Computed values

Formula & System & Method & Remark & Result \\
\hline
rebonded SB steps on clean Si(001)-(2×1) & reaction BH3(g) → BH2* + H* (dissociative adsorption) at two neighbouring rebonded atoms at a step's foot (bare Si and bare Si), A = 4.73 nm² per surface cell & r2SCAN+rVV10 & not checked against measurements; other bonds change too; the steps were kept buckled, though a level form with spins is lower in some methods & adsorption energy before reaction (negative if bound) -1.54 eV \\
hydroxylated α-cristobalite SiO$_{2}$(101) with 4.9 single silanols per nm² & reaction O-SiH(NMe2)2* + OH → O-Si(NMe2)2(OH)* + H (ligand's substitution by a radical; following O-H* + SiH(NMe2)3 → O-SiH(NMe2)2* + HNMe2; the grafted Si is bonded to one O of the surface), A = 1.63 nm² per surface cell & r2SCAN+rVV10 & not checked against measurements; the surface has already gained unpaired spins & adsorption energy before reaction (negative if bound) -1.78 eV \\
β-Si$_{3}$N$_{4}$(0001) surface with 6.0 NH$_{2}$/nm² and 6.0 NH/nm² & reaction N-Si(SiCl3)Cl2* + H → N-Si(SiCl3)Cl* + HCl (ligand's removal by a hydrogen atom; following N-H* + Si2Cl6 → N-Si(SiCl3)Cl2* + HCl; the grafted Si is bonded to one NH of the surface; SiCl3 = trichlorosilyl), A = 1.50 nm² per surface cell & HSE06-D3(BJ)//r2SCAN+rVV10 & not checked against measurements & adsorption energy before reaction (negative if bound) -0.03 eV; reaction energy (from the separated reactants to the separated products) 0.13 eV; reaction energy (from the separated reactants to the adsorbed products, before desorption) -0.04 eV; desorption energy of the gaseous product 0.17 eV \\
(2×1)-reconstructed Si$_{0.5}$Ge$_{0.5}$(100) surface with each dimer atom terminated by one chlorine atom & etch step (*Ge)(*Si)GeCl2 + HCl(g) → (*Si)GeCl3 + *GeH (HCl breaking the Ge-Ge back bond; once the site has reacted with 1 HCl), at the Ge that starts bonded to Cl at 2.17, Cl at 2.18, Si at 2.41 and Ge at 2.45 Å, whose 2.45 Å bond breaks, 1.22 nm² cell & HSE06-D3(BJ)//r2SCAN+rVV10 & not checked against measurements; includes the strain of a crowded layer; one random arrangement of the alloy & adsorption energy before reaction (negative if bound) -0.20 eV; reaction energy (from the separated reactants to the product) 0.11 eV \\
bare W(110) & reaction aniline → NHPh* + H* (dissociative adsorption), 1.13 nm² cell & RPBE//r2SCAN+rVV10 & not checked against measurements & adsorption energy before reaction (negative if bound) -1.34 eV; reaction energy (from the separated reactants to the product) -1.46 eV; reaction energy (from the separated reactants to the product, at the best site found) -1.76 eV \\
fluorine-passivated α-Al$_{2}$O$_{3}$(0001) with 10.2 fluorine atoms per nm² & ligand transfer F* + AlCl(CH3)2 → CH3* + AlFCl(CH3), which hands CH3 to a top Al atom (originally bonded to 2 O and 2 F), surface area of 1.37 nm² per cell & r2SCAN+rVV10 & not checked against measurements; the starting site has a lower form & adsorption energy before reaction (negative if bound) -1.66 eV; reaction energy (from the separated reactants to the separated products) -0.27 eV; reaction energy (from the separated reactants to the adsorbed products, before desorption) -1.47 eV; desorption energy of the gaseous product 1.19 eV \\
a-InGaZnO$_{4}$ with 6.9 OH/nm² & etch step HF(g) → F (on 1 In) + H (on 1 O) (HF splitting its H-F bond, starting over In and O), surface area of 1.16 nm² per cell & RPBE//r2SCAN+rVV10 & not checked against measurements; one patch of a glass that a learned potential made; the surface is metastable, as it has a lower form & adsorption energy before reaction (negative if bound) -0.23 eV; reaction energy (from the separated reactants to the product) -0.39 eV \\
H-covered AlN(0001) & reaction GaCH3(g) + H* → GaH(CH3)* (insertion in a surface bond) at a surface Al atom, H on three top atoms in four, 1.00 nm² cell & rev-vdW-DF2//r2SCAN+rVV10 & not checked against measurements & adsorption energy before reaction (negative if bound) -2.53 eV \\